Calculated properties

Ac₆MoO₁₂ in R3̄, #148 was studied in r2SCAN, where its shear modulus G equals 46 GPa and its modulus of elasticity equals 123 GPa.

Lu₁₇Al₁₅O₄₈ in R3̄, #148 was studied in HSE06, where its calculated energy gap equals 6.03 eV.

the Fr₂SrF₄ (210) surface in Pbam, #55 was studied in r2SCAN+rVV10, where its surface formation energy equals 0.37 J m-2.

The (201) surface of As2Se2S in C2/m was studied in r2SCAN+D4, where its surface formation energy equals 0.19 J m-2.

Tl₃InZr₂O₁₀ in Pmn2₁, #31 was studied in r2SCAN, where its magnetic moment equals 0.00 μB/atom.

Within r2SCAN+rVV10, K2Sn2O3 in I213 is found to have a density of 4.26 g/cm3 and a cohesive energy (E_coh) of 4.11 eV/atom. Experiment gives K2Sn2O3 (rhombohedral, R-3m) a density of 3.98 g/cm³.

Within r2SCAN, Ba₃LaY₈O₁₆ in Pmn2₁, #31 is found to have a calculated energy gap of 0.00 eV.

Er₂MnN₃ in Immm, #71 was studied in HSE06 (remark: 4f levels left out), where its calculated energy gap equals 1.05 eV.